Computed values

1. ordered NbAs0.25P0.75 (No. 5), (001) biaxial strain, ε = +1.6%: r2SCAN meta-GGA maximum distance from Nb to its first-shell neighbors 2.623 Å, strain along the (001) plane normal -0.674 %
2. NbWMo2 (Cmm2), +1.5% uniaxial strain along [100]: DFT (PBE) maximum distance from Nb to its first-shell neighbors 3.240 Å, average lateral strain -0.379 %
3. Ta3Zr2NbN3 (Cm), +1% biaxial strain in the (001) plane: r2SCAN meta-GGA maximum distance from Nb to its first-shell neighbors 2.219 Å, strain along the (001) plane normal -0.755 %
4. NbMoSn2S8 (Pmm2): PBE+D3(BJ) maximum distance from Nb to its first-shell neighbors 2.473 Å